Calculated properties

Formula & Symmetry & Case & Method & Atomic volume [Å^3/atom] \\
\hline
Cu3Au2 & I4/mmm & at a pressure of 3 GPa & PET-OMat-S (machine-learned potential) & 14.0 \\